At the LC-ωPBE-D3(BJ)/SMD//B3LYP-D4 level, H2PO4⁻-mediated Si–O bond scission in the SiO2 model cluster Si(OH)3-OSiH3 in water (microsolvated by 3 extra waters, 1 mol/L etchant, associative route) (remark: this method missed its lab check) shows a Gibbs energy barrier at 25 °C (largest rise from the reactants or any minimum reached first) of 64.2 kJ/mol and a log10 of the Eyring rate per bond in s⁻¹ (25 °C, 1 mol/L of etchant) of 1.5.
At the LC-ωPBE-D3(BJ)/SMD//B3LYP-D4 level, aqueous Sc-N scission with HCl as the etching species (Sc(OH)2(H2O)-NHSc(OH)2(H2O) cluster for ScN) (route starting with metal binding of the new group, in 1 M pre-associated etchant with 3 extra explicit solvent waters) (remark: this method missed its lab check; the metal has fewer neighbors than in many solids, so may react far more easily than its film; the metal may hold too few waters; ωB97M-V's barriers on metals are below measured ones; forms with a further bridge, which can be much lower, were left out) shows a Gibbs energy barrier at 25 °C (largest rise from the reactants or any minimum reached first) of 61.5 kJ/mol and a log10 of the Eyring rate per bond in s⁻¹ (25 °C, 1 mol/L of preassociated etchant) of 2.0.
At the LC-ωPBE-D3(BJ)/SMD//B3LYP-D4 level, the aqueous cleavage of the In-O bond of In(OH)2(H2O)-OZn(OH)(H2O)2 (a cluster model of an oxide of In, Ga, Zn or Sn, such as IGZO or ITO) by HF with H3O⁺ (route starting with metal binding of the new group, in 1 M pre-associated etchant with 3 extra explicit solvent waters) (remark: this method missed its lab check; the metal has fewer neighbors than in many solids, so may react far more easily than its film; the metal may hold too few waters; ωB97M-V's barriers on metals are below measured ones; forms with a further bridge, which can be much lower, were left out) shows a Gibbs energy barrier at 25 °C (largest rise from the reactants or any minimum reached first) of 42.8 kJ/mol and a log10 of the Eyring rate per bond in s⁻¹ (25 °C, 1 mol/L of preassociated etchant) of 5.3.
At the ωB97M-V/SMD//B3LYP-D4 level, the aqueous cleavage of the In-N bond of [In(OH)3-NH2]⁻ (a cluster model of InN in an alkali) by H2O2 (keeping its O-O bond) (3 additional explicit waters, etchant concentration 1 mol/L, via initial coordination of the entering group to the metal) (remark: this method missed its lab check; the metal has fewer neighbors than in many solids, so may react far more easily than its film; the metal may hold too few waters; ωB97M-V's barriers on metals are below measured ones) shows a Gibbs energy barrier at 25 °C (largest rise from the reactants or any minimum reached first) of 34.8 kJ/mol and a log10 of the Eyring rate per bond in s⁻¹ (25 °C, 1 mol/L of etchant) of 6.7.
According to r2SCAN-D4/SMD//B3LYP-D4, the aqueous cleavage of the Si-O bond of Si(OH)3-OAs(OH)2 (a cluster model of arsenic-doped oxide) by F⁻ (microsolvated by 3 extra waters, 1 mol/L etchant, associative route) (remark: this method missed its lab check) has a Gibbs energy barrier at 25 °C (largest rise from the reactants or any minimum reached first) of 34.0 kJ/mol and a log10 of the Eyring rate per bond in s⁻¹ (25 °C, 1 mol/L of etchant) of 6.8.
At the r2SCAN-D4/SMD//B3LYP-D4 level, HF attack on the germanium model cluster GeH2F-GeH3 with Ge–Ge bond rupture in aqueous solution (microsolvated by 3 extra waters, 1 mol/L etchant, associative route) (remark: this method missed its lab check; ωB97M-V's barriers for Ge and SiGe are far above those from measured etch rates) shows a Gibbs energy barrier at 25 °C (largest rise from the reactants or any minimum reached first) of 129.3 kJ/mol and a log10 of the Eyring rate per bond in s⁻¹ (25 °C, 1 mol/L of etchant) of -9.9.
At the ωB97M-V/SMD//B3LYP-D4 level, the aqueous reaction Zr(OH)3-OSi(OH)3 + F⁻ (Zr–O cleavage, Zr silicate cluster model) (3 additional explicit waters, etchant concentration 1 mol/L, via initial coordination of the entering group to the metal) (remark: this method missed its lab check; the metal has fewer neighbors than in many solids, so may react far more easily than its film; the metal may hold too few waters; ωB97M-V's barriers on metals are below measured ones; forms with a further bridge, which can be much lower, were left out) shows a Gibbs energy barrier at 25 °C (largest rise from the reactants or any minimum reached first) of 50.7 kJ/mol and a log10 of the Eyring rate per bond in s⁻¹ (25 °C, 1 mol/L of etchant) of 3.9.
According to ωB97M-V/C-PCM//B3LYP-D4, Si-Si bond cleavage in Si(SiH3)(OH)F-SiH3 (a cluster model of silicon) by HF in aqueous solution (3 additional explicit waters, etchant concentration 1 mol/L, associative mechanism, alternative to the lowest-energy path located) (remark: this method missed its lab check) has a Gibbs energy barrier at 25 °C (largest rise from the reactants or any minimum reached first) of 89.4 kJ/mol.
At the LC-ωPBE-D3(BJ)/SMD//B3LYP-D4 level, Si–Si cleavage through HF-assisted water attack on Si(SiH3)F2-SiH3 (a molecular model of silicon) in aqueous solution (microsolvated by 3 extra waters, 1 mol/L etchant, associative route) (remark: this method missed its lab check) shows a Gibbs energy barrier at 25 °C (largest rise from the reactants or any minimum reached first) of 109.9 kJ/mol and a log10 of the Eyring rate per bond in s⁻¹ (25 °C, 1 mol/L of etchant) of -6.5.
According to ωB97M-V/SMD//B3LYP-D4, the H2SO4-induced splitting of the Si–N bond in a water-solvated silicon nitride cluster (Si(NHSiH3)2F-NHSiH3) (1 M pre-complexed etchant, +3 explicit H2O, associative route) (remark: this method missed its lab check; another path, with a much lower barrier, may be taken instead; ωB97M-V's Si-N barriers are far below those from measured etch rates) has a Gibbs energy barrier at 25 °C (largest rise from the reactants or any minimum reached first) of 21.3 kJ/mol and a log10 of the Eyring rate per bond in s⁻¹ (25 °C, 1 mol/L of preassociated etchant) of 9.1.
At the PBE0-D3(BJ)/SMD//B3LYP-D4 level, the reaction of HF with the Si(OH)2O(SiH2O) ring (a cluster representing strained SiO2) in water that breaks the Si–O bond of Si(OH)2-O (microsolvated by 3 extra waters, 1 mol/L etchant, associative route) (remark: this method missed its lab check) shows a Gibbs energy barrier at 25 °C (largest rise from the reactants or any minimum reached first) of 31.1 kJ/mol and a log10 of the Eyring rate per bond in s⁻¹ (25 °C, 1 mol/L of etchant) of 7.3.
According to PBE0-D3(BJ)/SMD//B3LYP-D4, the aqueous-phase reaction of H2O with Si(SiH3)2(OH)-SiH3 (Si cluster model) that breaks the Si-Si bond (competing associative path, not the lowest found, 6 extra explicit waters, pure water) (remark: this method missed its lab check) has a Gibbs energy barrier at 25 °C (largest rise from the reactants or any minimum reached first) of 100.6 kJ/mol.
At the PBE0-D3(BJ)/SMD//B3LYP-D4 level, aqueous Al-N scission with H2SO4 as the etching species (Al(OH)2(H2O)-NHAl(OH)2(H2O) cluster for AlN) (route starting with metal binding of the new group, in 1 M pre-associated etchant with 3 extra explicit solvent waters) (remark: this method missed its lab check; the metal has fewer neighbors than in many solids, so may react far more easily than its film; the metal may hold too few waters; ωB97M-V's barriers on metals are below measured ones; forms with a further bridge, which can be much lower, were left out) shows a Gibbs energy barrier at 25 °C (largest rise from the reactants or any minimum reached first) of 79.8 kJ/mol and a log10 of the Eyring rate per bond in s⁻¹ (25 °C, 1 mol/L of preassociated etchant) of -1.2.
At the DLPNO-CCSD(T)/CBS//B3LYP-D4 plus ωB97M-V/SMD solvation level, Si–H bond cleavage in Si(OH)3-H by H2O in aqueous solution (+3 explicit H2O, pure H2O, associative) (remark: this method missed its lab check) shows a Gibbs energy barrier at 25 °C (largest rise from the reactants or any minimum reached first) of 114.4 kJ/mol and a log10 of the Eyring rate per bond in s⁻¹ (25 °C, in pure water) of -7.2.
At the r2SCAN-D4/SMD//B3LYP-D4 level, the aqueous cleavage of the Si-N bond of Si(NH2)3-NHSiH3 (a cluster model of silicon nitride) by HF with acetic acid (3 further explicit waters, etchant at 1 mol/L, its parts already together, associative path) (remark: this method missed its lab check; probably overstates the barrier, as another protonated group would leave first; ωB97M-V's Si-N barriers are far below those from measured etch rates) shows a Gibbs energy barrier at 25 °C (largest rise from the reactants or any minimum reached first) of 31.3 kJ/mol and a log10 of the Eyring rate per bond in s⁻¹ (25 °C, 1 mol/L of preassociated etchant) of 7.3.
According to ωB97M-V/SMD//B3LYP-D4, the aqueous cleavage of the Si-O bond of Si(OH)2F-OH by F⁻ (3 further explicit waters, etchant at 1 mol/L, an alternative to the lowest path found, associative path) (remark: this method missed its lab check) has a Gibbs energy barrier at 25 °C (largest rise from the reactants or any minimum reached first) of 78.3 kJ/mol.
According to PBE0-D3(BJ)/SMD//B3LYP-D4, the HF-promoted hydrolytic cleavage of the B–F bond in the [B(OH)3-F]⁻ anion in water (3 further explicit waters, etchant at 1 mol/L, a second alternative to the lowest path found, dissociative path) (remark: this method missed its lab check) has a Gibbs energy barrier at 25 °C (largest rise from the reactants or any minimum reached first) of 37.5 kJ/mol.
According to ωB97M-V/SMD//B3LYP-D4, Si–C bond cleavage in the low-k organosilicate cluster model Si(OSiH3)3–CH3 by two HF molecules in aqueous solution (1 M pre-complexed etchant, +3 explicit H2O, associative route) (remark: this method missed its lab check) has a Gibbs energy barrier at 25 °C (largest rise from the reactants or any minimum reached first) of 177.0 kJ/mol and a log10 of the Eyring rate per bond in s⁻¹ (25 °C, 1 mol/L of preassociated etchant) of -18.2.
At the LC-ωPBE-D3(BJ)/SMD//B3LYP-D4 level, Si–N bond cleavage in the silicon nitride cluster model Si(NH2)3-NHSiH3 by two HF molecules in aqueous solution (1 M pre-complexed etchant, +3 explicit H2O, associative route) (remark: this method missed its lab check; probably overstates the barrier, as another protonated group would leave first; ωB97M-V's Si-N barriers are far below those from measured etch rates) shows a Gibbs energy barrier at 25 °C (largest rise from the reactants or any minimum reached first) of 50.5 kJ/mol and a log10 of the Eyring rate per bond in s⁻¹ (25 °C, 1 mol/L of preassociated etchant) of 4.0.
According to ωB97M-V/SMD//B3LYP-D4, the splitting of the Si–N linkage of Si(OSiH3)2(OH)-NHSiH3 (a molecular model of silicon oxynitride) by a molecule of H3PO4 in aqueous media (microsolvated by 3 extra waters, 1 mol/L etchant, associative route) (remark: this method missed its lab check; ωB97M-V's Si-N barriers are far below those from measured etch rates) has a Gibbs energy barrier at 25 °C (largest rise from the reactants or any minimum reached first) of 39.7 kJ/mol, a log10 of the Eyring rate per bond in s⁻¹ (25 °C, 1 mol/L of etchant) of 5.8 and a log10 of the second-order Eyring rate constant per bond in L mol⁻¹ s⁻¹ (25 °C, dilute limit) of 5.8.
At the PBE0-D3(BJ)/SMD//B3LYP-D4 level, the HF-assisted hydrolysis of the Si–Cl bond in Si(OH)3-Cl in aqueous solution (3 additional explicit waters, etchant concentration 1 mol/L, associative mechanism, alternative to the lowest-energy path located) (remark: this method missed its lab check) shows a Gibbs energy barrier at 25 °C (largest rise from the reactants or any minimum reached first) of 52.7 kJ/mol.
At the DLPNO-CCSD(T)/CBS//B3LYP-D4 plus ωB97M-V/SMD solvation level, aqueous Si-O scission with HF as the etching species (Si(OH)3-OSiH3 cluster for SiO2) (1 further explicit water, etchant at 1 mol/L, associative path) (remark: this method missed its lab check) shows a Gibbs energy barrier at 25 °C (largest rise from the reactants or any minimum reached first) of 82.2 kJ/mol and a log10 of the Eyring rate per bond in s⁻¹ (25 °C, 1 mol/L of etchant) of -1.6.
According to ωB97M-V/C-PCM//B3LYP-D4, aqueous-phase Sn–O bond scission via O-attack of NH2OH on the SnO2 model cluster Sn(OH)3-OSn(OH)3 (3 additional explicit waters, etchant concentration 1 mol/L, via initial coordination of the entering group to the metal) (remark: this method missed its lab check; the metal has fewer neighbors than in many solids, so may react far more easily than its film; the metal may hold too few waters; ωB97M-V's barriers on metals are below measured ones; forms with a further bridge, which can be much lower, were left out) has a Gibbs energy barrier at 25 °C (largest rise from the reactants or any minimum reached first) of 65.7 kJ/mol and a log10 of the Eyring rate per bond in s⁻¹ (25 °C, 1 mol/L of etchant) of 1.3.
At the ωB97M-V/C-PCM//B3LYP-D4 level, the aqueous oxidation of the Ge-Si bond of Ge(OH)2F-SiH3 (a cluster model of SiGe) by HO2⁻ (3 further explicit waters, etchant at 1 mol/L, multistep oxidation) (remark: this method missed its lab check; ωB97M-V's barriers for Ge and SiGe are far above those from measured etch rates) shows a Gibbs energy barrier at 25 °C (largest rise from the reactants or any minimum reached first) of 86.6 kJ/mol and a log10 of the Eyring rate per bond in s⁻¹ (25 °C, 1 mol/L of etchant) of -2.4.
According to ωB97M-V/SMD//B3LYP-D4, aqueous-phase Si–N bond rupture by the OH⁻ ion at a corner Si(OH)-NH linkage (silicon nitride modelled as a Si4(NH)6 cage with H on its other corners) (microsolvated by 3 extra waters, 1 mol/L etchant, associative route) (remark: this method missed its lab check; ωB97M-V's Si-N barriers are far below those from measured etch rates) has a Gibbs energy barrier at 25 °C (largest rise from the reactants or any minimum reached first) of 59.0 kJ/mol, a log10 of the Eyring rate per bond in s⁻¹ (25 °C, 1 mol/L of etchant) of 2.5 and a log10 of the second-order Eyring rate constant per bond in L mol⁻¹ s⁻¹ (25 °C, dilute limit) of 4.3.
According to r2SCAN-D4/SMD//B3LYP-D4, the aqueous cleavage of the Si-Si bond of Si(SiH3)(CH3)(OH)-SiH3 (a cluster model of silicon with carbon) by OH⁻ (microsolvated by 3 extra waters, 1 mol/L etchant, associative route) (remark: this method missed its lab check; B3LYP-D4 and ωB97M-V disagree, so the saddle may be misplaced) has a Gibbs energy barrier at 25 °C (largest rise from the reactants or any minimum reached first) of 64.7 kJ/mol and a log10 of the Eyring rate per bond in s⁻¹ (25 °C, 1 mol/L of etchant) of 1.5.
At the LC-ωPBE-D3(BJ)/SMD//B3LYP-D4 level, the aqueous cleavage of the Si-Si bond of SiH(OH)-SiH2 in the ring SiH(OH)(SiH2)3 (a cluster model of amorphous silicon) by water (+3 explicit H2O, pure H2O, direct, no adduct) (remark: this method missed its lab check) shows a Gibbs energy barrier at 25 °C (largest rise from the reactants or any minimum reached first) of 76.4 kJ/mol and a log10 of the Eyring rate per bond in s⁻¹ (25 °C, in pure water) of -0.6.
At the ωB97M-V/C-PCM//B3LYP-D4 level, the aqueous cleavage of the Si-H bond of Si(SiH3)(NH2)(OH)-H (a cluster model of silicon with nitrogen) by HF (microsolvated by 3 extra waters, 1 mol/L etchant, associative route) (remark: this method missed its lab check; probably overstates the barrier, as another protonated group would leave first) shows a Gibbs energy barrier at 25 °C (largest rise from the reactants or any minimum reached first, even off the path) of 105.7 kJ/mol and a log10 of the Eyring rate per bond in s⁻¹ (25 °C, 1 mol/L of etchant) of -5.7.
According to LC-ωPBE-D3(BJ)/SMD//B3LYP-D4, HF2⁻-mediated Si–N bond scission in the SiCN model cluster Si(CH3)(NH2)2-NHSiH3 in water (3 additional explicit waters, etchant concentration 1 mol/L, associative mechanism, alternative to the lowest-energy path located) (remark: this method missed its lab check; ωB97M-V's Si-N barriers are far below those from measured etch rates) has a Gibbs energy barrier at 25 °C (largest rise from the reactants or any minimum reached first) of 74.1 kJ/mol.
According to PBE0-D3(BJ)/SMD//B3LYP-D4, Si-Si bond cleavage in SiH2(OH)-Si(SiH3)3 (a cluster model of silicon) by HF in aqueous solution (microsolvated by 3 extra waters, 1 mol/L etchant, associative route) (remark: this method missed its lab check) has a Gibbs energy barrier at 25 °C (largest rise from the reactants or any minimum reached first) of 53.3 kJ/mol and a log10 of the Eyring rate per bond in s⁻¹ (25 °C, 1 mol/L of etchant) of 3.5.
At the PBE0-D3(BJ)/SMD//B3LYP-D4 level, aqueous-phase oxidation of the silicon–hydrogen bond in SiF3-H by peroxyacetic acid (stepwise oxidation mechanism, 3 additional explicit waters, etchant concentration 1 mol/L) (remark: this method missed its lab check; B3LYP-D4 and ωB97M-V disagree, so the saddle may be misplaced) shows a Gibbs energy barrier at 25 °C (largest rise from the reactants or any minimum reached first) of 51.5 kJ/mol and a log10 of the Eyring rate per bond in s⁻¹ (25 °C, 1 mol/L of etchant) of 3.8.
According to r2SCAN-D4/SMD//B3LYP-D4, Si–O scission by 2 HF(aq) in the SiF3-OSi(OH)3 cluster representing SiO2 (3 additional explicit water molecules, 1 M preassociated etchant, alternative associative pathway, not the lowest path found) (remark: this method missed its lab check) has a Gibbs energy barrier at 25 °C (largest rise from the reactants or any minimum reached first) of 30.1 kJ/mol.